{"formula": "Sr6ZrO8", "sg": "Fm-3m", "xc": "DFT-HSE06", "net magnetic moment μ [Bohr magnetons per atom]": 0.0}
{"formula": "NdMn2", "sg": "Ama2", "xc": "DFT-r2SCAN", "remark": "4f moments left out", "net magnetic moment μ [Bohr magnetons per atom]": 0.0}
{"formula": "C1 Sn1 Ta3", "sg": "Cmcm", "xc": "DFT-r2SCAN", "net magnetic moment μ [Bohr magnetons per atom]": 0.0}
{"formula": "P1 Sb1 Th2", "sg": "R3̄m", "xc": "DFT-r2SCAN", "net magnetic moment μ [Bohr magnetons per atom]": 0.0}
{"formula": "Mn2 O5 Sr2", "sg": "Pbam", "xc": "r2SCAN+U+rVV10", "net magnetic moment μ [Bohr magnetons per atom]": 0.0}
{"formula": "Rh7Ga", "sg": "Fm-3m", "xc": "DFT-r2SCAN", "net magnetic moment μ [Bohr magnetons per atom]": 0.0}
{"formula": "Fe1 O5 Sb1 Sr1", "sg": "P1̄", "xc": "DFT-r2SCAN", "net magnetic moment μ [Bohr magnetons per atom]": 0.0}
{"formula": "Be1 Fe1 Nb1", "sg": "Imma", "xc": "DFT-PBEsol", "net magnetic moment μ [Bohr magnetons per atom]": 0.0}
{"formula": "Cr1 Cu15 Lu16 O48", "sg": "P1", "xc": "r2SCAN+U", "remark": "the magnetic order is undecided", "net magnetic moment μ [Bohr magnetons per atom]": 0.0}
{"formula": "Ba(BrO₃)₂·H₂O", "sg": "C2/c", "xc": "r2SCAN+rVV10", "net magnetic moment μ [Bohr magnetons per atom]": 0.0}
{"formula": "In4AsTe3", "sg": "I4/mmm", "xc": "r2SCAN+rVV10", "net magnetic moment μ [Bohr magnetons per atom]": 0.0}
{"formula": "Bi8 Nb1 Pd7 Y8", "sg": "F4̄3m", "xc": "DFT-r2SCAN", "net magnetic moment μ [Bohr magnetons per atom]": 0.0}
{"formula": "Ba1 Mg4 Pd2", "sg": "P4₂/mnm", "xc": "DFT-r2SCAN", "net magnetic moment μ [Bohr magnetons per atom]": 0.0}
{"formula": "Ba2Sn3O8", "sg": "C2/m", "xc": "r2SCANh", "net magnetic moment μ [Bohr magnetons per atom]": 0.0}
{"formula": "Ba24 O40 Rh1 Sn7", "sg": "I4̄", "xc": "r2SCANh", "remark": "the magnetic order is undecided", "net magnetic moment μ [Bohr magnetons per atom]": 0.0}
{"formula": "Co1 Mn3 Si4", "sg": "R3", "xc": "DFT-r2SCAN", "net magnetic moment μ [Bohr magnetons per atom]": 0.8}
{"formula": "Mn2 Se6 Ta1", "sg": "C2/m", "xc": "r2SCAN+rVV10", "net magnetic moment μ [Bohr magnetons per atom]": 0.8}
{"formula": "B1 Dy3 O9 W1", "sg": "P6₃", "xc": "DFT-r2SCAN", "remark": "4f moments left out", "net magnetic moment μ [Bohr magnetons per atom]": 0.0}
{"formula": "F6 Ti1 Zn1", "sg": "R3̄", "xc": "DFT-r2SCAN", "net magnetic moment μ [Bohr magnetons per atom]": 0.0}
{"formula": "CaZn11", "sg": "I41/amd", "xc": "DFT-PBEsol", "net magnetic moment μ [Bohr magnetons per atom]": 0.0}
{"formula": "BaSn3O4", "sg": "P-3", "xc": "DFT-r2SCAN", "net magnetic moment μ [Bohr magnetons per atom]": 0.0}
{"formula": "beta-BiF₃", "xc": "r2SCAN+rVV10", "net magnetic moment μ [Bohr magnetons per atom]": 0.0}
{"formula": "Be1 Hf4 O32 Sr23", "sg": "Cm", "xc": "DFT-PBEsol", "net magnetic moment μ [Bohr magnetons per atom]": 0.0}
{"formula": "Ge1 Sc6 Te5", "sg": "C2/m", "xc": "DFT-r2SCAN", "net magnetic moment μ [Bohr magnetons per atom]": 0.0}